Calculated properties

HSE06 ΔSCF on r2SCAN+rVV10 geometries run on monoclinic HfO2(-111) hydroxylated to 2.3 bridged and 2.3 terminal OH groups/nm², O atom (bonded to S, and to Hf of the surface; one of 2 alike) of intact adsorbed MeSO3H, θ = 0.76 nm⁻² (remark: not checked against measurements; at best metastable, as a reacted form is lower) finished: core-level O 1s binding-energy shift (relative to O bonded to S in gaseous MeSO3H) = 0.07 eV
LAK ΔSCF on r2SCAN geometries run on amorphous InGaZnO_x (In/Ga/Zn molar ratio 2/1/1), O atom (of a hydroxyl; neighbours In at 2.27 Å (which has 6 O), In at 2.27 Å (5 O), In at 2.40 Å (5 O); H at 0.987 Å; 0.99 Å from the defect) at an O vacancy holding two H (charge +2; as one H on metal and a hydroxyl; the missing O was bonded to 3 In; nearest metals In at 1.9 Å, In at 2.1 Å, In at 2.3 Å, In at 3.1 Å and Ga at 3.3 Å) (remark: a learned potential made the glass; without the cell's charged background, about 0.2 eV higher per unit of positive charge) finished: core-level O 1s binding-energy shift (relative to its element's mean in the defect-free film) = 1.65 eV
r2SCAN ΔSCF on r2SCAN+rVV10 geometries run on α-cristobalite SiO2(101) with 4.9 single silanols per nm², O atom (in CF2O; bonded to C, and to Si of the surface) of reacted COF2 (turned into CHF2O2 (with OH from the slab, on Si)), coverage 0.61 per nm² (remark: not checked against measurements; other products may be lower) finished: core-level O 1s binding-energy shift (relative to O bonded to C in gaseous COF2) = -1.66 eV, initial-state part of the O 1s shift (relative to O bonded to C in gaseous COF2) = -0.07 eV, final-state (screening) part of the O 1s shift (relative to O bonded to C in gaseous COF2) = -1.59 eV
HSE06 ΔSCF on r2SCAN geometries run on a-InGaZnO4 (cooling rate 3 K/ps), O atom (of a hydroxyl; neighbours In at 2.18 Å (which has 5 O), In at 2.26 Å (4 O); H at 0.975 Å; 0.98 Å from the defect) at interstitial H (charge -1; as a hydroxyl; nearest metals Ga at 2.4 Å, In at 2.5 Å, Zn at 2.6 Å, In at 2.6 Å and Ga at 3.5 Å) (remark: a learned potential made the glass; metals trap two of the electrons, and in HSE06 such forms are almost never as stable as charge +1; includes a lasting rearrangement of the glass; without the cell's charged background, about 0.2 eV higher per unit of positive charge) finished: core-level O 1s binding-energy shift (relative to its element's mean in the defect-free film) = 0.36 eV
r2SCAN ΔSCF on r2SCAN+rVV10 geometries run on 2×1-reconstructed Si(100) slab with both atoms of every dimer singly Cl-terminated, O atom (in O4Ru; bonded to Ru, and to 2 Si of the surface; O-Ru 2.17 Å, O-surface Si 1.67 to 1.68 Å; one of 2 alike) of reacted RuO4 (split into Ru (on Si) and 4 × O (on Si)), θ = 0.85 nm⁻² (remark: not checked against measurements; other products may be lower) finished: core-level O 1s binding-energy shift (relative to O bonded to Ru in gaseous RuO4) = -1.47 eV, initial-state part of the O 1s shift (relative to O bonded to Ru in gaseous RuO4) = -0.13 eV, final-state (screening) part of the O 1s shift (relative to O bonded to Ru in gaseous RuO4) = -1.34 eV
HSE06 ΔSCF run on Al2O3/Al0.25Ga0.75N(0001) stack, O atom (bonded to 3 Al at 1.76 to 1.86 Å; 3.2 Å from the defect's centre; 5.2 Å into the amorphous Al2O3 from the interface at the Ga face (0001) of Al0.25Ga0.75N) at an O vacancy (charge +2; 3.9 Å into the amorphous Al2O3 from the interface at the N face (000-1) of Al0.25Ga0.75N) in a stack (remark: atoms' shifts narrowly missed their lab check; one small model of the interface; the glass has partly ordered; includes a wider rearrangement of the stack; atoms move off their sites) finished: core-level O 1s binding-energy shift (relative to the same atom without the defect) = 2.54 eV
r2SCAN ΔSCF on HSE06 geometries run on SiO2-on-silicon system with (111) substrate orientation, O atom (bonded to 1 H at 0.97 Å and 2 Si at 1.75 to 1.86 Å; bonded to the added H; 1.0 Å into the amorphous SiO2 from the interface) at interstitial H (charge +1; 1.2 Å into the amorphous SiO2 from the interface) in a stack (remark: atoms' shifts narrowly missed their lab check; one small model of the interface; a lower structure may be missing) finished: core-level O 1s binding-energy shift (relative to the same atom without the defect) = 3.42 eV
r2SCAN ΔSCF on HSE06 geometries run on monoclinic HfO2(001) slab supported on non-crystalline SiO2, O atom (bonded to 4 Hf at 2.07 to 2.79 Å; 1.9 Å from the defect's centre; 2.2 Å into the monoclinic HfO2 from the interface) at an O vacancy (charge +2; 1.5 Å into the monoclinic HfO2 from the interface) in a stack (remark: atoms' shifts narrowly missed their lab check; one small model of the interface) finished: core-level O 1s binding-energy shift (relative to the mean line inside the monoclinic HfO2 without the defect) = 1.24 eV